DFT results

Calculations on a two-atom system of uncharged Ti and Bi in free space (ΔE = E_pair − ΣE_atom, lowest electronic state identified) with scalar-relativistic MP2 (remark: not checked against measurements; lacks spin-orbit coupling, which matters here) yield an interaction energy at a separation of 1.1 Å of 134.3 eV, an interaction energy at a separation of 1.2 Å of 90.93 eV, an interaction energy at a separation of 1.3 Å of 60.83 eV, an interaction energy at a separation of 1.4 Å of 40.68 eV, an interaction energy at a separation of 1.5 Å of 27.34 eV and an interaction energy at a separation of 1.6 Å of 18.25 eV.

Calculations on a two-atom system of uncharged Se and Te in free space (ΔE = E_pair − ΣE_atom, lowest electronic state identified) with scalar-relativistic Hartree-Fock (remark: not checked against measurements) yield an interaction energy at a separation of 2.2 Å of -0.916 eV.

With scalar-relativistic LDA, we obtain for an isolated pair of neutral Na and Pb atoms (lowest electronic state found, relative to the separate atoms) (remark: not checked against measurements) an interaction energy at a separation of 0.6 Å of 764.0 eV, an interaction energy at a separation of 0.7 Å of 454.3 eV and an interaction energy at a separation of 0.8 Å of 284.4 eV.

Calculations on an isolated pair of neutral Nb and Ba atoms (lowest electronic state found, relative to the separate atoms) with scalar-relativistic Hartree-Fock (remark: not checked against measurements) yield an interaction energy at a separation of 2.4 Å of 1.279 eV and an interaction energy at a separation of 2.6 Å of 0.431 eV.

With scalar-relativistic ωB97M-V, we obtain for a two-atom system of uncharged Sn and Hf in free space (ΔE = E_pair − ΣE_atom, lowest electronic state identified) (remark: not checked against measurements; lacks spin-orbit coupling, which matters here) an interaction energy at a separation of 1.8 Å of 8.954 eV, an interaction energy at a separation of 2 Å of 2.619 eV, an interaction energy at a separation of 2.2 Å of -0.241 eV and an interaction energy at a separation of 2.4 Å of -1.345 eV.

Calculations on a two-atom system of uncharged Sc and Cu in free space (ΔE = E_pair − ΣE_atom, lowest electronic state identified) with scalar-relativistic Hartree-Fock (remark: not checked against measurements) yield an interaction energy at a separation of 1.8 Å of 3.994 eV, an interaction energy at a separation of 2 Å of 2.044 eV and an interaction energy at a separation of 2.2 Å of 0.900 eV.

With scalar-relativistic LDA, we obtain for a two-atom system of uncharged O and Tl in free space (ΔE = E_pair − ΣE_atom, lowest electronic state identified) (remark: not checked against measurements) an interaction energy at a separation of 0.5 Å of 1009.1 eV, an interaction energy at a separation of 0.6 Å of 558.5 eV and an interaction energy at a separation of 0.7 Å of 322.1 eV.

Calculations on an isolated pair of neutral B and In atoms (lowest electronic state found, relative to the separate atoms) with scalar-relativistic r2SCAN (remark: not checked against measurements) yield an interaction energy at a separation of 0.9 Å of 68.74 eV, an interaction energy at a separation of 1 Å of 44.28 eV, an interaction energy at a separation of 1.1 Å of 29.02 eV, an interaction energy at a separation of 1.2 Å of 19.01 eV, an interaction energy at a separation of 1.3 Å of 12.20 eV and an interaction energy at a separation of 1.4 Å of 7.475 eV.